With RPBE at r2SCAN's lattice, we obtain for La on Zr's site next to interstitial H in monoclinic ZrO2 (space group P21/c) (charge -2, C1 symmetry) a mean H–Zr distance over 2 neighbors of the defect H atom in a 72-site cell with one k-point of 2.091 Å.